GGA-PBE gives cubic cuprous oxide (Cu2O) (#224) (-1.2% biaxial strain in the (111) plane) a strain energy of 0.495 meV atom⁻¹ and a direction-averaged in-plane stress σ_ip (positive for tension) of -0.418 GPa.
GGA-PBEsol gives hexagonal La2Ru6SiGe3 (#187) (-3.6% biaxial strain in the (0001) plane, other dimensions held) (remark: doubtful) a strain energy of 59.02 meV atom⁻¹.
r²SCAN predicts that rock salt lithium chloride (#225) (+1% biaxial strain in the (001) plane) has a strain energy of 0.427 meV atom⁻¹ and a direction-averaged in-plane stress σ_ip (positive for tension) of 0.556 GPa.
MACE-MPA-0 (machine-learned potential) predicts that tetragonal Zr2CN (#123) (+3% uniaxial strain along [001]) has a strain energy of 15.26 meV atom⁻¹ and a uniaxial stress (tension positive) of 12.36 GPa.
PET-OMAD-S (machine-learned potential) predicts that trigonal Ga6P5As (#156) (-1% biaxial strain in the (0001) plane) has a strain energy of 2.285 meV atom⁻¹ and a direction-averaged in-plane stress σ_ip (positive for tension) of -1.805 GPa.
LDA gives cubic zirconium tetraiodide (ZrI4) (#215) (+2% biaxial strain in the (001) plane, other dimensions held) a strain energy of 1.726 meV atom⁻¹ and a direction-averaged in-plane stress σ_ip (positive for tension) of 0.369 GPa.
PET-MAD-S 1.6+D3(BJ) (machine-learned potential) predicts that tetragonal niobium phosphide (NbP) (#109) (-3% biaxial strain in the (100) plane) has a strain energy of 26.58 meV atom⁻¹ and a direction-averaged in-plane stress σ_ip (positive for tension) of -9.363 GPa.
PET-OMat-S (machine-learned potential) gives monoclinic RbAgAu6S4 (#8) (+2% uniaxial strain along [010], other dimensions held) a strain energy of 4.895 meV atom⁻¹ and a uniaxial stress (tension positive) of 2.799 GPa.
GGA-PBE gives MgSnSeTe (P4/mmm) (+1.5% uniaxial strain along [110], other dimensions held) a strain energy of 1.751 meV atom⁻¹ and a uniaxial stress (tension positive) of 1.488 GPa.
GGA-PBE gives hexagonal MoSn2 (#180) (+1.6% biaxial strain in the (0001) plane, other dimensions held) a strain energy of 8.262 meV atom⁻¹ and a direction-averaged in-plane stress σ_ip (positive for tension) of 3.988 GPa.
GFN1-xTB (tight binding) predicts that monoclinic InGa5N6 (#8) (+1% uniaxial strain along [100]) has a strain energy of 0.515 meV atom⁻¹ and a uniaxial stress (tension positive) of 1.218 GPa.
SevenNet-l3i5 (machine-learned potential) gives hexagonal cadmium sulfide (CdS) (#186) (+1% biaxial strain in the (10-10) plane) a strain energy of 1.152 meV atom⁻¹ and a direction-averaged in-plane stress σ_ip (positive for tension) of 0.707 GPa.
GGA-PBE gives orthorhombic HfZr3O8 (#25) (+4.5% shear strain between [100] and [010]) a strain energy of 11.39 meV atom⁻¹ and a shear stress σ_s of 7.052 GPa.
PET-OMAD-S (machine-learned potential) predicts that monoclinic Sn4Ge3Si5 (#8) (-1% biaxial strain in the (010) plane) has a strain energy of 1.724 meV atom⁻¹ and a direction-averaged in-plane stress σ_ip (positive for tension) of -1.037 GPa.
PET-OMat-S (machine-learned potential) gives monoclinic Pt2Ni2GeSi3 (#6) (+1.6% biaxial strain in the (100) plane, other dimensions held) a strain energy of 6.964 meV atom⁻¹ and a direction-averaged in-plane stress σ_ip (positive for tension) of 4.667 GPa.
PET-OMat-S (machine-learned potential) gives orthorhombic In3AlP2As2 (#25) (-3% biaxial strain in the (001) plane) a strain energy of 13.21 meV atom⁻¹ and a direction-averaged in-plane stress σ_ip (positive for tension) of -2.747 GPa.
GGA-PBE predicts that monoclinic Cu2CdHfO4 (#12) (+3% biaxial strain in the (001) plane) (remark: doubtful) has a strain energy of 16.32 meV atom⁻¹.
MACE-MPA-0 (machine-learned potential) gives trigonal Nb6WC2N5 (#156) (+1% biaxial strain in the (0001) plane) a strain energy of 3.963 meV atom⁻¹ and a direction-averaged in-plane stress σ_ip (positive for tension) of 5.674 GPa.
GGA-PBE predicts that LiAg2 (P-62m) (-3.6% uniaxial strain along [1-100]) has a strain energy of 4.334 meV atom⁻¹ and a uniaxial stress (tension positive) of -2.010 GPa.
SCAN gives indium phosphide (InP) (+1% biaxial strain in the (001) plane) a strain energy of 1.290 meV atom⁻¹ and a direction-averaged in-plane stress σ_ip (positive for tension) of 0.955 GPa.
SevenNet-l3i5 (machine-learned potential) gives monoclinic MnNi3O4 (#10) (-1% biaxial strain in the (001) plane) a strain energy of 2.096 meV atom⁻¹ and a direction-averaged in-plane stress σ_ip (positive for tension) of -3.456 GPa.
MACE-MPA-0+D3(BJ) (machine-learned potential) gives trigonal LaYSc2O6 (#164) (+1.8% shear strain between [11-20] and [0001]) a strain energy of 1.152 meV atom⁻¹ and a shear stress σ_s of 1.438 GPa.
EAM (force field) gives rhombohedral PdAu (#166) (+0.8% biaxial strain in the (0001) plane) a strain energy of 1.332 meV atom⁻¹ and a direction-averaged in-plane stress σ_ip (positive for tension) of 1.653 GPa.
GGA-PBEsol gives rhombohedral AgBiSe2 (R-3m) (+1.2% uniaxial strain along [11-20]) a strain energy of 0.643 meV atom⁻¹ and a uniaxial stress (tension positive) of 0.727 GPa.